First-principles data

| Crystal | System | Theory | a-axis lattice constant [Å] | Length of lattice vector b [Å] | Average nearest-neighbor distance [Å] | Vertical height h between the lowest and highest atoms [Å] | Average distance from Sc to its 6 nearest neighbors [Å] |
|---|---|---|---|---|---|---|---|
| ScSbSeTe2 | nanosheet | DFT (PBE) | 4.104 | 7.216 | 2.862 | 7.028 | 2.893 |